Simulation summary

InCdNi₃S₂ (R-3m) was studied in PBEsol, where its calculated density equals 7.09 g cm⁻³ and its density of states at the Fermi energy equals 0.48 per eV per atom. Hg₂Zn₂S₃O₁₂ (C2/c) was studied in r2SCAN+rVV10, where its calculated density equals 5.07 g cm⁻³, its energy relative to competing phases equals 50 meV per atom and its cohesive energy (E_coh) equals 3.91 eV per atom. Within r2SCAN+rVV10, In₂BaO₄ (Fd-3m) is found to have a calculated density of 6.43 g cm⁻³, an energy relative to competing phases of 85 meV per atom and a cohesive energy (E_coh) of 4.86 eV per atom. Within r2SCAN+rVV10, SnKAs (P6₃mc) is found to have a calculated density of 4.11 g cm⁻³, an energy relative to competing phases of 27 meV per atom and a cohesive energy (E_coh) of 2.96 eV per atom.